Calculated properties

## CoSi (P213), free-standing 1.1 nm thick (100) film, 20 atomic layers, both faces Co/Si-terminated and cut 0.87 Å above the next Co/Si layer, with 5.2 O atoms/nm² adsorbed in an ordered layer on the top face, 300 K, current along the more conductive in-plane <100> axis, by projection on atomic spheres
DFT (r2SCAN) results
remark: magnetic here, unlike the bulk, perhaps spuriously
fraction of the ballistic conductance carried by layer 18 from the top (Si): 1.7 %
fraction of the ballistic conductance carried by layer 19 from the top (Si): 1.8 %
fraction of the ballistic conductance carried by layer 20 from the top (Co): 9.8 %

## Ag (#225), free-standing 1.16 nm thick (110) film, 8 monolayers, 300 K, transport along [1-10], projected onto atomic spheres
DFT (r2SCAN) results
G_layer/G_total (ballistic, layer 1 from the top): 12.2 %
G_layer/G_total (ballistic, layer 2 from the top): 12.4 %
G_layer/G_total (ballistic, layer 3 from the top): 12.6 %
G_layer/G_total (ballistic, layer 4 from the top): 12.8 %

## Mo (#229), free-standing 0.63 nm thick (100) film, 4 layers of atoms, upper face decorated with ordered nitrogen adatoms (10.1 nm⁻²), J ∥ [001], T = 300 K, decomposed by projected weight in spheres around the atoms
DFT (r2SCAN) results
remark: magnetic here, unlike the bulk, perhaps spuriously; functionals differ widely on its moments
proportion of the total ballistic conductance G_bal in the nitrogen adlayer: 3.5 %
G_layer/G_total (ballistic, layer 1 from the top): 29.3 %
G_layer/G_total (ballistic, layer 2 from the top): 17.7 %
G_layer/G_total (ballistic, layer 3 from the top): 12.5 %
G_layer/G_total (ballistic, layer 4 from the top): 37.0 %

## CoSi2 (Fm-3m), free-standing 1.23 nm thick (111) film, 12 atomic layers, both faces Si-terminated and cut 0.77 Å above the next Co layer, with 8.2 H atoms/nm² adsorbed in an ordered layer on the top face, 300 K, current along [10-1], by projection on atomic spheres
DFT (r2SCAN) results
fraction of the ballistic conductance carried by layer 12 from the top (Si): 5.2 %

## PtAl (P213), free-standing 2.93 nm thick (100) film, 24 atomic layers, both faces Al/Pt-terminated and cut 0.92 Å above the next Al/Pt layer, 300 K, current along the more conductive in-plane <100> axis, by projection on atomic spheres
DFT (r2SCAN) results
G_layer/G_total (ballistic, layer 7 from the top, Al/Pt): 2.9 %
G_layer/G_total (ballistic, layer 8 from the top, Al/Pt): 3.0 %
G_layer/G_total (ballistic, layer 9 from the top, Al/Pt): 2.6 %
G_layer/G_total (ballistic, layer 10 from the top, Al/Pt): 2.9 %
G_layer/G_total (ballistic, layer 11 from the top, Al/Pt): 2.8 %
G_layer/G_total (ballistic, layer 12 from the top, Al/Pt): 2.6 %

## TaP (I41md), free-standing 1.74 nm thick (112) film, 16 atomic layers, unlike faces with the top one Ta-terminated, 300 K, current along [1-10], by projection on atomic spheres
DFT (r2SCAN) results
remark: magnetic here, unlike the bulk, perhaps spuriously; functionals differ widely on its moments
fraction of the ballistic conductance carried by layer 13 from the top (Ta): 6.9 %
fraction of the ballistic conductance carried by layer 14 from the top (P): 0.8 %
fraction of the ballistic conductance carried by layer 15 from the top (Ta): 22.0 %
fraction of the ballistic conductance carried by layer 16 from the top (P): 1.9 %

## IrAl (Pm-3m), free-standing 0.45 nm thick (100) film, 3 atomic layers, both faces Al-terminated, 300 K, current along [010], by projection on atomic spheres
DFT (r2SCAN) results
fraction of the ballistic conductance carried by layer 1 from the top (Al): 18.7 %
fraction of the ballistic conductance carried by layer 2 from the top (Ir): 62.6 %

## WC (#187), free-standing 0.97 nm diameter [10-10] nanowire, wire stoichiometry W18C18, 36-atom 1D unit cell, axial current, 300 K, resolved by projection on spheres around the atoms
DFT (r2SCAN) results
remark: a slightly lower magnetic state may exist
G_undercoordinated/G_total (ballistic): 72.0 %

## Al (#225), free-standing 3.91 nm thick (111) film, 17 monolayers, 300 K, transport along [10-1], projected onto atomic spheres
DFT (r2SCAN) results
G_layer/G_total (ballistic, layer 7 from the top): 5.5 %
G_layer/G_total (ballistic, layer 8 from the top): 5.5 %
G_layer/G_total (ballistic, layer 9 from the top): 5.6 %

## Rh (#225), free-standing 0.8 nm diameter [111] nanowire, 24-atom repeat unit, axial transport at 300 K, atomic-sphere projection
DFT (r2SCAN) results
remark: magnetic here, unlike the bulk, perhaps spuriously; very sensitive to the Fermi level
G_undercoordinated/G_total (ballistic): 90.0 %

## TiSi2 (#70), free-standing 1.7 nm thick (001) film, lattice parameters a < b < c, film of 8 atomic layers with ordered hydrogen adsorption on the top side (5.1 atoms nm⁻²), conduction along [1-10] at 300 K, resolved by projection onto atom-centered spheres
DFT (r2SCAN) results
proportion of the total ballistic conductance G_bal in the hydrogen adlayer: 0.2 %
G_layer/G_total (ballistic, layer 1 from the top, Ti/Si): 14.4 %
G_layer/G_total (ballistic, layer 2 from the top, Ti/Si): 10.8 %
G_layer/G_total (ballistic, layer 3 from the top, Ti/Si): 11.0 %
G_layer/G_total (ballistic, layer 4 from the top, Ti/Si): 10.8 %
G_layer/G_total (ballistic, layer 5 from the top, Ti/Si): 10.9 %

## Ir (#225), free-standing 0.67 nm thick (111) film, 3 monolayers, 300 K, transport along [10-1], projected onto atomic spheres
DFT (r2SCAN) results
G_layer/G_total (ballistic, layer 1 from the top): 33.7 %
G_layer/G_total (ballistic, layer 2 from the top): 32.6 %

## TaN (P-6m2), free-standing 0.62 nm diameter [0001] nanowire, 8 atoms per repeat, as Ta4N4, 300 K, current along the wire, by projection on atomic spheres
DFT (r2SCAN) results
remark: partly reconstructed from the ideal cut; magnetic here, unlike the bulk, perhaps spuriously
G_undercoordinated/G_total (ballistic): 69.0 %

## MoP (P-6m2), free-standing 1.75 nm thick (0001) film, 11 atomic layers, both faces Mo-terminated, with 5.5 O atoms/nm² adsorbed in an ordered layer on the top face, 300 K, current along [11-20], by projection on atomic spheres
DFT (r2SCAN) results
proportion of the total ballistic conductance G_bal in the oxygen adlayer: 0.7 %
fraction of the ballistic conductance carried by layer 1 from the top (Mo): 15.9 %
fraction of the ballistic conductance carried by layer 2 from the top (P): 0.4 %
fraction of the ballistic conductance carried by layer 3 from the top (Mo): 16.0 %
fraction of the ballistic conductance carried by layer 4 from the top (P): 0.7 %
fraction of the ballistic conductance carried by layer 5 from the top (Mo): 13.2 %

## RuAl (#221), free-standing 0.78 nm thick (111) film, 9 atomic layers, Al-terminated on both sides, ordered H adlayer of 6.5 atoms/nm² on the top surface, T = 300 K, transport along [10-1], projected onto atomic spheres
DFT (r2SCAN) results
proportion of the total ballistic conductance G_bal in the hydrogen adlayer: 0.4 %
fraction of the ballistic conductance carried by layer 1 from the top (Al): 2.6 %
fraction of the ballistic conductance carried by layer 2 from the top (Ru): 29.9 %
fraction of the ballistic conductance carried by layer 3 from the top (Al): 1.3 %
fraction of the ballistic conductance carried by layer 4 from the top (Ru): 14.3 %
fraction of the ballistic conductance carried by layer 5 from the top (Al): 0.7 %

## CuAl2 (I4/mcm), free-standing 2.83 nm thick (110) film, 27 atomic layers, both faces Al-terminated and cut 0.77 Å above the next Cu layer, 300 K, current along [001], by projection on atomic spheres
DFT (r2SCAN) results
fraction of the ballistic conductance carried by layer 7 from the top (Al): 1.7 %
fraction of the ballistic conductance carried by layer 8 from the top (Al): 3.1 %
fraction of the ballistic conductance carried by layer 9 from the top (Al): 1.6 %
fraction of the ballistic conductance carried by layer 10 from the top (Cu): 7.9 %
fraction of the ballistic conductance carried by layer 11 from the top (Al): 1.6 %
fraction of the ballistic conductance carried by layer 12 from the top (Al): 3.2 %

## ZrN (Fm-3m), free-standing 1.83 nm thick (100) film, 8 atomic layers, 300 K, current along [011], by projection on atomic spheres
DFT (r2SCAN) results
G_layer/G_total (ballistic, layer 1 from the top, Zr/N): 11.5 %
G_layer/G_total (ballistic, layer 2 from the top, Zr/N): 14.0 %
G_layer/G_total (ballistic, layer 3 from the top, Zr/N): 11.9 %
G_layer/G_total (ballistic, layer 4 from the top, Zr/N): 12.6 %

## RuSi (#221), free-standing 0.62 nm thick (110) film, 3 monolayers, 300 K, transport along [001], projected onto atomic spheres
DFT (r2SCAN) results
G_layer/G_total (ballistic, layer 1 from the top, Ru/Si): 40.4 %
G_layer/G_total (ballistic, layer 2 from the top, Ru/Si): 19.1 %

## NiSi2 (Fm-3m), free-standing 4.97 nm thick (111) film, 48 atomic layers, both faces Si-terminated and cut 0.78 Å above the next Ni layer, 300 K, current along [10-1], by projection on atomic spheres
DFT (r2SCAN) results
fraction of the ballistic conductance carried by layer 1 from the top (Si): 1.8 %
fraction of the ballistic conductance carried by layer 2 from the top (Ni): 4.2 %
fraction of the ballistic conductance carried by layer 3 from the top (Si): 0.7 %
fraction of the ballistic conductance carried by layer 4 from the top (Si): 0.9 %
fraction of the ballistic conductance carried by layer 5 from the top (Ni): 3.5 %
fraction of the ballistic conductance carried by layer 6 from the top (Si): 1.1 %

## MoSi2 (#139), free-standing 1.13 nm thick (110) film, 5 layers of atoms, upper face decorated with ordered oxygen adatoms (5.6 nm⁻²), J ∥ [1-1-1], T = 300 K, decomposed by projected weight in spheres around the atoms
DFT (r2SCAN) results
proportion of the total ballistic conductance G_bal in the oxygen adlayer: 3.3 %
G_layer/G_total (ballistic, layer 1 from the top, Mo/Si): 27.0 %
G_layer/G_total (ballistic, layer 2 from the top, Mo/Si): 7.4 %
G_layer/G_total (ballistic, layer 3 from the top, Mo/Si): 6.0 %
G_layer/G_total (ballistic, layer 4 from the top, Mo/Si): 7.0 %
G_layer/G_total (ballistic, layer 5 from the top, Mo/Si): 49.4 %

## TaAs (#109), free-standing 1.8 nm thick (112) film, asymmetric slab of 16 atomic layers, Ta-terminated top surface, T = 300 K, transport along [1-10], projected onto atomic spheres
DFT (r2SCAN) results
remark: magnetic here, unlike the bulk, perhaps spuriously; functionals differ widely on its moments; very sensitive to the Fermi level
fraction of the ballistic conductance carried by layer 7 from the top (Ta): 5.4 %
fraction of the ballistic conductance carried by layer 8 from the top (As): 0.8 %
fraction of the ballistic conductance carried by layer 9 from the top (Ta): 4.7 %
fraction of the ballistic conductance carried by layer 10 from the top (As): 0.6 %
fraction of the ballistic conductance carried by layer 11 from the top (Ta): 4.5 %
fraction of the ballistic conductance carried by layer 12 from the top (As): 0.8 %

## NbAs (I41md), free-standing 0.8 nm diameter [110] nanowire, 14 atoms per repeat, as Nb7As7, 300 K, current along the wire, by projection on atomic spheres
DFT (r2SCAN) results
remark: partly reconstructed from the ideal cut; another spin state competes
G_undercoordinated/G_total (ballistic): 92.0 %

## NiSi (Pnma), free-standing 3 nm thick (010) film, 18 atomic layers, 300 K, current along [100], by projection on atomic spheres
DFT (r2SCAN) results
G_layer/G_total (ballistic, layer 7 from the top, Ni/Si): 5.4 %
G_layer/G_total (ballistic, layer 8 from the top, Ni/Si): 5.4 %
G_layer/G_total (ballistic, layer 9 from the top, Ni/Si): 5.2 %

## WSi2 (#139), free-standing 2.27 nm thick (110) film, 10 monolayers, 300 K, transport along [1-1-1], projected onto atomic spheres
DFT (r2SCAN) results
G_layer/G_total (ballistic, layer 1 from the top, W/Si): 27.3 %
G_layer/G_total (ballistic, layer 2 from the top, W/Si): 7.5 %
G_layer/G_total (ballistic, layer 3 from the top, W/Si): 6.0 %
G_layer/G_total (ballistic, layer 4 from the top, W/Si): 5.0 %
G_layer/G_total (ballistic, layer 5 from the top, W/Si): 4.1 %

## Au (Fm-3m), free-standing 2.38 nm thick (111) film, 10 atomic layers, 300 K, current along [10-1], by projection on atomic spheres
DFT (r2SCAN) results
G_layer/G_total (ballistic, layer 1 from the top): 10.6 %
G_layer/G_total (ballistic, layer 2 from the top): 9.7 %
G_layer/G_total (ballistic, layer 3 from the top): 9.9 %
G_layer/G_total (ballistic, layer 4 from the top): 9.8 %
G_layer/G_total (ballistic, layer 5 from the top): 9.9 %

## NiAl (#221), free-standing 1.29 nm thick (100) film, 9 atomic layers, Al-terminated on both sides, ordered H adlayer of 6.1 atoms/nm² on the top surface, T = 300 K, transport along [010], projected onto atomic spheres
DFT (r2SCAN) results
fraction of the ballistic conductance carried by layer 6 from the top (Ni): 19.5 %
fraction of the ballistic conductance carried by layer 7 from the top (Al): 1.9 %
fraction of the ballistic conductance carried by layer 8 from the top (Ni): 20.6 %
fraction of the ballistic conductance carried by layer 9 from the top (Al): 3.1 %

## RhAl (#221), free-standing 1.33 nm diameter [111] nanowire, wire stoichiometry Al27Rh27, 54-atom 1D unit cell, axial current, 300 K, resolved by projection on spheres around the atoms
DFT (r2SCAN) results
G_undercoordinated/G_total (ballistic): 76.0 %

## W (#229), free-standing 3.02 nm thick (111) film, 33 monolayers, 300 K, transport along [10-1], projected onto atomic spheres
DFT (r2SCAN) results
G_layer/G_total (ballistic, layer 1 from the top): 4.9 %
G_layer/G_total (ballistic, layer 2 from the top): 3.0 %
G_layer/G_total (ballistic, layer 3 from the top): 4.5 %
G_layer/G_total (ballistic, layer 4 from the top): 2.6 %
G_layer/G_total (ballistic, layer 5 from the top): 2.1 %
G_layer/G_total (ballistic, layer 6 from the top): 3.0 %

## Cu (#225), free-standing 4.95 nm thick (111) film, 24 monolayers, 300 K, transport along [10-1], projected onto atomic spheres
DFT (r2SCAN) results
G_layer/G_total (ballistic, layer 1 from the top): 4.3 %
G_layer/G_total (ballistic, layer 2 from the top): 4.0 %
G_layer/G_total (ballistic, layer 3 from the top): 4.2 %
G_layer/G_total (ballistic, layer 4 from the top): 4.1 %
G_layer/G_total (ballistic, layer 5 from the top): 4.2 %
G_layer/G_total (ballistic, layer 6 from the top): 4.2 %

## Al3Sc (#221), free-standing 4.01 nm thick (111) film, 17 monolayers, 300 K, transport along [10-1], projected onto atomic spheres
DFT (r2SCAN) results
G_layer/G_total (ballistic, layer 1 from the top, Al/Sc): 6.9 %
G_layer/G_total (ballistic, layer 2 from the top, Al/Sc): 6.3 %
G_layer/G_total (ballistic, layer 3 from the top, Al/Sc): 4.8 %
G_layer/G_total (ballistic, layer 4 from the top, Al/Sc): 4.9 %
G_layer/G_total (ballistic, layer 5 from the top, Al/Sc): 5.7 %
G_layer/G_total (ballistic, layer 6 from the top, Al/Sc): 5.7 %

## Pt (Fm-3m), free-standing 1.72 nm diameter [110] nanowire, 43 atoms per repeat, 300 K, current along the wire, by projection on atomic spheres
DFT (PBEsol) results
remark: the k-mesh may miscount a channel
G_undercoordinated/G_total (ballistic): 40.0 %

## Co (#225), free-standing 0.61 nm diameter [110] nanowire, 7-atom repeat unit, axial transport at 300 K, atomic-sphere projection
DFT (PBEsol) results
remark: a lower magnetic state may have been missed
G_undercoordinated/G_total (ballistic): 88.0 %